At the r²SCAN on r²SCAN+rVV10 geometries level, a surface Ge atom (bonded to Cl and 2 Ge, and to O of the adsorbate; 1.0 Å below the adsorbate-free surface's top heavy atom) beside reacted RuO4 (inserted into a surface bond) on Ge(100)-(2×1), with one Cl on each dimer atom (coverage 0.78 per nm²) (remark: other products may be lower) shows a Bader charge of Ge (ground state) of 1.06 e and a Bader charge of Ge (with the core hole, counting its charge) of 0.97 e.